Computed values

indium bismuthide (space group P4/nmm), magnesium on the indium site (Mg_In), 1 in every 16 substituted | DFT (LDA) (remark: doubtful: it includes the strain energy of another functional's geometry) | substitution energy: -0.3 eV
SrCaSi (space group F4̄3m), neutral strontium-site vacancy (V_Sr), cell size N_atoms = 24 | SOGGA (remark: doubtful: the moment doesn't fit the electron count, so bands are partly filled on this k-mesh) | net spin magnetization integrated over the cell: 1.569 Bohr magnetons | maximum local spin moment: 0.070 Bohr magnetons